Relaxed structures from a DFT study of S on As's site at the Al core of the 90° Shockley partial in AlAs (F-43m)

They can include metastable forms and reference structures, such as a clean host or a free molecule. Learned potentials proposed many of the starting structures, and made any amorphous part.

The defect in the dipole's cell (Al288As287S, net moment 1 μB), relaxed in r2SCAN:
576
Lattice="19.6482 -19.728 0.0167 22.0094 19.728 -0.0284 0 0 16.0645" pbc="T T T"
Al 22.733 -16.021 0.012
As 22.632 -13.559 0.009
Al 18.005 -12.731 0.01
As 10.988 -10.266 0.019
As 17.978 -10.266 0.008
As 24.897 -10.247 0.004
Al 20.302 -9.448 0.009
As 20.344 -6.985 0.011
As 27.231 -6.997 0.01
Al 22.666 -6.158 0.011
Al 29.542 -6.212 0.028
Al 8.609 -6.13 0.016
Al 15.716 -6.148 0.001
As 8.513 -3.672 0.018
As 15.853 -3.686 -0.001
As 22.801 -3.695 0.011
As 29.606 -3.748 0.026
Al 3.812 -2.865 0.008
Al 18.219 -2.876 0.008
Al 25.13 -2.863 0.011
As 18.589 -0.432 0.001
Al 1.101 0.419 0.01
Al 7.935 0.401 0.043
Al 20.912 0.417 0
As 35.473 2.829 -0.002
As 21.188 2.872 0.005
S 14.394 3.05 -0.005
Al 23.526 3.712 0.008
Al 16.662 3.761 0.009
As 30.65 6.119 0.028
As 16.727 6.188 0.011
As 23.634 6.171 0.005
Al 19.045 6.991 0.005
Al 25.968 6.985 0.011
Al 32.988 6.971 -0.001
As 12.153 9.428 -0.004
As 19.057 9.442 0.006
As 25.999 9.45 0.002
Al 14.46 10.21 0.02
Al 21.362 10.278 -0.002
Al 28.327 10.276 0.01
As 21.32 12.738 -0.011
As 28.298 12.743 -0.007
Al 16.722 13.482 -0.013
Al 23.629 13.565 -0.014
As 3.439 -0.417 0.07
Al 30.637 3.635 0.082
As 14.437 12.647 0.052
Al 31.929 -3.03 0.196
Al 13.949 0.638 0.252
As 32.495 -0.621 0.651
Al 11.627 0.638 1.367
As 34.773 -0.624 1.73
As 12.256 -3.58 1.858
As 10.977 2.961 1.906
As 16.976 -16.843 2.008
Al 19.288 -16.012 2.016
As 19.173 -13.554 2.016
As 26.062 -13.522 1.994
Al 14.477 -12.76 2.017
Al 21.485 -12.732 2.016
As 14.476 -10.276 2.013
As 21.454 -10.273 2.015
As 28.334 -10.27 2.003
Al 30.646 -9.513 2.018
Al 9.827 -9.404 2.033
Al 16.812 -9.445 2.018
Al 23.761 -9.441 2.017
As 30.638 -7.082 2.029
As 16.857 -6.973 2.022
As 23.796 -6.985 2.017
As 9.84 -6.908 2.021
Al 19.198 -6.161 2.02
Al 26.107 -6.169 2.018
Al 12.19 -6.068 1.953
As 5.029 -3.671 2.024
As 19.337 -3.697 2.027
As 26.218 -3.71 2.019
Al 35.156 -3.053 1.995
Al 21.683 -2.861 2.018
Al 28.534 -2.91 2.042
Al 14.693 -2.815 1.978
As 28.876 -0.455 1.989
As 15.262 -0.399 2.046
As 22.036 -0.411 2.003
Al 17.55 0.396 2.034
Al 24.4 0.421 1.97
Al 39.321 0.432 1.963
As 4.229 2.871 2
As 17.729 2.863 2.003
As 24.694 2.875 2.003
Al 34.192 3.587 2.008
Al 20.054 3.707 2.004
Al 27.07 3.668 2.021
Al 6.488 3.76 1.967
Al 13.234 3.798 1.988
As 27.142 6.143 2.013
As 34.151 6.086 1.997
As 13.312 6.218 1.988
As 20.172 6.163 2.013
Al 8.705 7.022 1.964
Al 15.612 7.001 2.03
Al 22.488 6.998 2.013
Al 29.488 6.955 2.047
As 15.612 9.435 2.031
As 29.514 9.445 2.018
As 22.519 9.46 2.007
Al 17.91 10.256 2.015
Al 24.839 10.288 2.007
As 17.867 12.706 2.009
As 24.809 12.753 1.998
Al 20.157 13.549 1.997
Al 27.13 13.591 2.002
As 20.039 16.006 1.979
Al 22.324 16.85 1.978
As 21.992 19.305 1.981
Al 32.94 -6.332 2.099
Al 7.353 -2.794 2.059
Al 4.641 0.424 2.054
As 31.77 2.795 2.123
As 32.916 -3.914 2.206
As 7.024 -0.344 2.179
Al 31.16 0.403 2.404
As 11.797 -0.384 3.663
Al 11.194 -2.764 3.923
As 38.119 -0.422 3.91
Al 35.729 0.405 3.874
As 20.444 -16.849 4.022
Al 22.745 -16.02 4.028
As 15.675 -13.568 4.02
As 22.631 -13.563 4.024
Al 18.002 -12.739 4.022
Al 24.928 -12.734 4.02
As 10.99 -10.278 4.032
As 17.979 -10.275 4.022
As 24.889 -10.282 4.022
Al 20.303 -9.453 4.023
Al 27.19 -9.476 4.017
Al 13.314 -9.404 4.013
As 20.347 -6.992 4.023
As 27.194 -7.037 4.027
As 13.336 -6.911 3.993
Al 29.503 -6.286 4.036
Al 22.666 -6.157 4.024
Al 15.693 -6.117 4.024
Al 8.682 -6.011 4.033
As 29.52 -3.867 4.045
As 36.283 -3.773 4.035
As 22.799 -3.699 4.022
As 15.795 -3.642 4.032
As 8.712 -3.492 4.036
Al 3.792 -2.873 4.022
Al 18.185 -2.856 4.027
Al 25.124 -2.868 4.029
As 3.444 -0.42 4.016
As 25.442 -0.418 4.005
Al 1.123 0.424 3.996
Al 14.089 0.381 4.04
Al 20.916 0.418 4.031
Al 27.786 0.373 4.034
As 28.216 2.83 4.048
As 14.335 2.856 3.95
As 21.19 2.875 4.009
As 35.445 2.852 3.998
As 7.576 3.012 3.993
Al 16.627 3.697 4.022
Al 23.533 3.706 4.01
Al 37.786 3.695 3.982
Al 9.869 3.799 3.964
As 16.726 6.15 4.027
As 9.858 6.237 3.962
As 23.646 6.172 4.014
Al 12.159 7.005 4.008
Al 19.031 6.977 4.023
Al 25.98 6.997 4.016
Al 32.987 6.955 4.014
As 12.155 9.44 4.013
As 19.055 9.431 4.018
As 26.021 9.472 4.011
Al 14.465 10.211 4.049
Al 21.358 10.271 4.015
Al 28.354 10.316 4.018
As 21.315 12.73 4.005
As 28.359 12.806 4.004
Al 16.719 13.501 4.025
Al 23.621 13.559 4.003
As 23.498 16.017 3.989
Al 18.878 16.852 3.977
As 18.57 -0.411 4.083
Al 30.621 3.608 4.138
As 30.649 6.1 4.074
As 14.447 12.641 4.083
Al 31.773 -3.027 4.195
Al 8.043 0.609 4.272
As 31.455 -0.645 4.568
Al 10.365 0.601 5.378
As 34.876 -0.476 5.949
Al 39.299 0.42 5.933
As 10.983 2.933 5.939
As 16.957 -16.852 6.021
Al 19.277 -16.023 6.029
As 19.165 -13.562 6.033
As 26.067 -13.523 6.039
Al 14.506 -12.728 6.028
Al 21.48 -12.741 6.033
As 14.488 -10.254 6.017
As 21.446 -10.28 6.033
As 28.342 -10.272 6.022
Al 30.651 -9.5 6.041
Al 9.827 -9.408 6.039
Al 16.821 -9.437 6.026
Al 23.753 -9.449 6.028
As 16.863 -6.972 6.02
As 23.782 -6.996 6.034
As 9.839 -6.912 6.036
Al 19.201 -6.161 6.028
Al 26.092 -6.188 6.036
Al 12.185 -6.063 6.019
As 5.008 -3.702 6.021
As 19.335 -3.702 6.025
As 26.185 -3.741 6.043
As 12.244 -3.57 6.018
Al 21.676 -2.866 6.027
Al 28.482 -2.914 6.032
Al 35.131 -2.941 6.031
Al 7.32 -2.81 6.029
As 28.939 -0.53 5.965
As 22.024 -0.418 6.031
Al 24.348 0.43 6.017
As 4.225 2.878 6.023
As 17.742 2.862 6.026
As 24.671 2.883 6.025
Al 13.263 3.731 5.98
Al 20.061 3.694 6.022
Al 27.035 3.697 6.03
Al 34.258 3.68 6.043
Al 6.497 3.757 6.03
As 13.296 6.177 6.003
As 20.174 6.156 6.026
As 27.128 6.165 6.031
As 34.192 6.151 6.021
Al 8.716 7.014 5.987
Al 15.597 6.977 6.037
Al 22.489 6.989 6.022
As 22.519 9.451 6.02
As 29.509 9.458 6.032
Al 17.91 10.242 6.027
Al 24.838 10.277 6.018
As 17.877 12.69 6.021
As 24.801 12.739 6.008
Al 20.158 13.556 6.011
Al 27.121 13.57 6.007
As 20.039 16.018 5.99
Al 22.327 16.859 5.995
As 22.007 19.318 5.972
As 30.644 -7.064 6.051
Al 32.943 -6.288 6.103
Al 14.657 -2.796 6.065
As 6.75 -0.41 6.104
Al 4.476 0.416 6.061
Al 17.373 0.415 6.078
Al 29.474 6.975 6.058
As 15.612 9.419 6.052
As 32.913 -3.855 6.17
As 14.987 -0.348 6.187
As 31.932 2.804 6.156
Al 32.617 0.414 6.386
As 10.222 -0.407 7.675
Al 10.834 -2.789 7.934
Al 27.814 0.395 7.927
Al 35.99 0.403 7.905
As 20.439 -16.851 8.039
Al 22.739 -16.021 8.045
As 15.679 -13.554 8.04
As 22.636 -13.56 8.041
Al 18.004 -12.729 8.042
Al 24.925 -12.699 8.034
As 17.974 -10.263 8.041
As 24.9 -10.251 8.036
Al 27.21 -9.453 8.031
Al 13.318 -9.432 8.029
Al 20.299 -9.448 8.04
As 13.362 -6.955 8.006
As 20.335 -6.986 8.043
As 27.231 -7.002 8.041
Al 22.655 -6.159 8.041
Al 8.609 -6.128 8.047
Al 15.712 -6.148 8.034
As 36.285 -3.799 8.017
As 8.516 -3.67 8.048
As 15.844 -3.689 8.032
As 22.778 -3.698 8.044
Al 3.816 -2.862 8.039
Al 18.207 -2.873 8.038
Al 25.099 -2.86 8.034
As 18.574 -0.429 8.031
As 25.447 -0.412 8.023
As 38.289 -0.434 7.984
Al 1.105 0.419 8.042
Al 20.894 0.421 8.023
As 28.204 2.845 8.03
As 35.475 2.835 8.036
As 7.633 2.878 8.012
As 21.191 2.873 8.035
As 14.403 3.012 8.018
Al 23.525 3.71 8.034
Al 37.796 3.71 8.014
Al 9.885 3.767 7.957
Al 16.687 3.759 8.035
As 9.857 6.209 7.986
As 16.758 6.198 8.041
As 23.635 6.17 8.035
Al 12.16 6.985 8.013
Al 19.055 7.005 8.035
Al 25.967 6.988 8.039
Al 32.978 6.961 8.029
As 12.157 9.421 8.022
As 19.07 9.455 8.037
As 25.999 9.453 8.032
Al 21.371 10.285 8.028
Al 28.328 10.276 8.04
As 21.326 12.743 8.019
As 28.299 12.743 8.023
Al 16.721 13.485 8.025
Al 23.633 13.569 8.017
As 23.515 16.028 8.003
Al 18.888 16.829 8.006
As 10.984 -10.273 8.051
Al 29.54 -6.214 8.056
As 29.597 -3.756 8.052
As 3.443 -0.415 8.103
Al 7.932 0.403 8.069
Al 30.607 3.601 8.113
As 30.643 6.096 8.062
Al 14.458 10.221 8.058
As 14.432 12.663 8.097
Al 31.908 -3.018 8.232
Al 13.972 0.613 8.284
As 32.455 -0.608 8.715
Al 11.649 0.599 9.389
As 34.757 -0.616 9.765
As 12.254 -3.578 9.89
As 16.982 -16.841 10.04
Al 19.293 -16.011 10.047
As 19.174 -13.553 10.046
As 26.069 -13.526 10.027
Al 14.472 -12.763 10.048
Al 21.486 -12.734 10.047
As 14.471 -10.278 10.044
As 21.451 -10.275 10.045
As 28.34 -10.281 10.035
Al 30.656 -9.53 10.047
Al 23.758 -9.445 10.046
As 23.789 -6.99 10.046
Al 26.099 -6.179 10.043
Al 12.188 -6.065 9.984
As 26.192 -3.72 10.04
Al 35.145 -3.043 10.033
Al 28.502 -2.928 10.048
Al 14.694 -2.818 10.023
As 28.802 -0.467 9.98
Al 24.31 0.434 10.016
Al 39.341 0.435 10.002
As 4.237 2.872 10.034
As 10.973 2.926 9.959
As 17.766 2.866 10.042
As 24.67 2.882 10.048
Al 34.187 3.581 10.041
Al 20.07 3.705 10.047
Al 27.046 3.684 10.047
Al 6.5 3.756 10.001
Al 13.231 3.798 10.008
As 34.143 6.081 10.03
As 13.3 6.229 10.041
As 20.18 6.163 10.044
As 27.132 6.154 10.05
Al 8.717 7.009 9.995
Al 15.607 6.992 10.043
Al 22.491 7 10.043
As 29.513 9.443 10.049
As 22.523 9.462 10.039
Al 17.911 10.255 10.044
Al 24.841 10.291 10.039
As 17.872 12.705 10.042
As 24.811 12.755 10.029
Al 20.161 13.547 10.03
Al 27.133 13.593 10.033
As 20.046 16.004 10.013
Al 22.331 16.85 10.012
As 22.006 19.305 10.018
Al 9.825 -9.405 10.063
Al 16.807 -9.444 10.052
As 30.645 -7.098 10.051
As 16.848 -6.971 10.059
As 9.839 -6.909 10.053
Al 32.933 -6.306 10.144
Al 19.189 -6.161 10.053
As 5.033 -3.67 10.055
As 19.318 -3.697 10.062
Al 21.66 -2.862 10.05
Al 7.357 -2.793 10.09
As 15.268 -0.42 10.097
As 21.971 -0.409 10.052
Al 4.648 0.425 10.087
Al 17.543 0.406 10.07
Al 29.483 6.953 10.073
As 15.616 9.431 10.06
As 7.031 -0.342 10.213
As 31.753 2.772 10.169
As 32.888 -3.872 10.269
Al 31.05 0.398 10.456
As 11.792 -0.396 11.707
As 38.126 -0.423 11.94
Al 35.744 0.414 11.887
Al 24.927 -12.739 12.048
Al 27.187 -9.491 12.043
Al 13.313 -9.403 12.045
As 13.334 -6.91 12.026
As 29.486 -3.923 12.041
Al 25.106 -2.877 12.046
Al 11.195 -2.77 11.96
As 25.388 -0.42 12.032
Al 1.133 0.425 12.032
Al 27.698 0.407 11.953
As 14.332 2.859 12.019
As 35.452 2.857 12.026
As 7.582 3.015 12.04
Al 16.626 3.694 12.032
Al 37.793 3.7 12.011
Al 9.885 3.778 11.994
As 16.726 6.147 12.049
As 9.862 6.221 12.002
Al 12.157 7.002 12.045
Al 19.031 6.975 12.047
Al 32.986 6.957 12.045
As 19.057 9.429 12.048
As 26.02 9.476 12.046
Al 21.359 10.269 12.046
Al 28.353 10.317 12.049
As 21.319 12.728 12.037
As 28.359 12.806 12.036
Al 23.624 13.558 12.035
As 23.503 16.016 12.022
Al 18.883 16.851 12.007
As 20.447 -16.849 12.054
Al 22.747 -16.022 12.059
As 15.676 -13.565 12.051
As 22.63 -13.566 12.055
Al 18.003 -12.738 12.053
As 10.989 -10.277 12.064
As 17.978 -10.274 12.053
As 24.885 -10.289 12.051
Al 20.301 -9.454 12.053
As 27.185 -7.054 12.052
As 20.343 -6.993 12.053
Al 29.501 -6.339 12.056
Al 22.66 -6.162 12.052
Al 15.69 -6.114 12.067
Al 8.682 -6.013 12.064
As 36.287 -3.774 12.061
As 22.786 -3.703 12.052
As 15.788 -3.638 12.085
As 8.712 -3.494 12.07
Al 3.796 -2.873 12.054
Al 18.178 -2.855 12.068
As 3.454 -0.42 12.051
As 18.557 -0.41 12.128
Al 14.082 0.384 12.066
Al 20.895 0.423 12.089
As 28.203 2.838 12.074
As 21.182 2.878 12.068
Al 23.521 3.715 12.057
As 30.644 6.105 12.106
As 23.642 6.179 12.053
Al 25.975 7.004 12.053
As 12.155 9.437 12.059
Al 14.465 10.207 12.072
As 14.45 12.639 12.109
Al 16.723 13.498 12.054
Al 30.616 3.619 12.167
Al 31.7 -3.049 12.273
Al 8.045 0.614 12.308
As 31.183 -0.63 12.791
Al 10.366 0.584 13.418
As 28.889 -0.617 13.831
As 34.829 -0.482 13.927
As 14.49 -10.251 14.049
Al 28.474 -3.038 14.045
Al 35.128 -2.946 14.049
Al 39.302 0.421 13.961
As 11.001 2.916 14.003
Al 13.26 3.739 14.006
Al 8.709 7.016 14.011
As 24.8 12.738 14.043
Al 20.16 13.553 14.041
Al 27.12 13.568 14.04
As 20.042 16.015 14.019
Al 22.33 16.857 14.025
As 22.008 19.317 14.002
As 16.958 -16.851 14.05
Al 19.279 -16.023 14.06
As 19.165 -13.563 14.063
As 26.061 -13.523 14.073
Al 14.511 -12.724 14.06
Al 21.478 -12.742 14.064
As 21.444 -10.282 14.064
As 28.337 -10.272 14.054
Al 23.75 -9.455 14.058
Al 30.646 -9.501 14.077
Al 9.828 -9.406 14.072
Al 16.824 -9.438 14.06
As 30.641 -7.067 14.087
As 16.867 -6.973 14.056
As 23.776 -7.002 14.063
As 9.839 -6.911 14.069
Al 32.944 -6.304 14.127
Al 19.205 -6.162 14.062
Al 26.088 -6.209 14.063
Al 12.187 -6.066 14.055
As 26.161 -3.758 14.064
As 5.007 -3.703 14.054
As 19.343 -3.704 14.059
As 12.241 -3.573 14.058
Al 21.684 -2.868 14.065
Al 7.319 -2.814 14.06
Al 14.646 -2.784 14.117
As 6.757 -0.412 14.141
As 22.036 -0.419 14.074
Al 4.481 0.414 14.098
Al 17.376 0.409 14.121
Al 24.358 0.437 14.061
As 4.221 2.876 14.058
As 17.698 2.863 14.071
As 24.672 2.888 14.064
Al 20.039 3.699 14.073
Al 27.031 3.701 14.062
Al 34.272 3.692 14.071
Al 6.489 3.758 14.065
As 13.303 6.171 14.06
As 20.164 6.157 14.06
As 27.129 6.167 14.065
As 34.195 6.159 14.051
Al 15.603 6.978 14.052
Al 22.483 6.99 14.059
Al 29.473 6.983 14.09
As 15.612 9.415 14.077
As 22.515 9.451 14.055
As 29.508 9.464 14.064
Al 17.912 10.238 14.055
Al 24.835 10.276 14.054
As 17.879 12.686 14.051
As 32.913 -3.868 14.195
As 14.977 -0.31 14.235
As 31.942 2.829 14.183
Al 32.607 0.444 14.457
As 10.233 -0.41 15.723
Al 35.96 0.391 15.907
As 13.366 -6.954 16.041
As 36.286 -3.8 16.036
Al 10.83 -2.798 15.974
As 25.566 -0.417 16.006
As 38.268 -0.434 15.999
Al 27.957 0.411 15.992
As 7.629 2.877 16.046
As 28.243 2.858 16.045
Al 37.796 3.707 16.044
Al 9.867 3.788 15.98
As 9.846 6.223 16.018
Al 12.147 6.996 16.05
As 23.511 16.025 16.037
Al 18.888 16.83 16.03
As 20.434 -16.852 16.071
As 15.679 -13.557 16.071
Al 24.919 -12.695 16.067
Al 13.324 -9.43 16.063
Al 27.206 -9.448 16.063
